[DFT (r2SCAN)] BNNb2(001) surface in Cmcm, #63, BNNb2 termination above BNNb2: out-of-plane displacement of outer boron atoms (positive away from the slab centre) = -0.04 Å, out-of-plane displacement of outer nitrogen atoms (positive away from the slab centre) = -0.07 Å
[DFT (r2SCAN)] GaAl7O12 in R-3, (01-12) surface, ending in half a plane of O over 4 O and 4 Al: out-of-plane displacement of outer oxygen atoms (positive away from the slab centre) = 0.06 Å